Calculated properties

MnNF (No. 31) by HSE -> total magnetic moment per atom 0.0 Bohr magnetons per atom
TaMn3Pd12 (No. 123) by v2-sregTM -> total magnetic moment per atom 0.9 Bohr magnetons per atom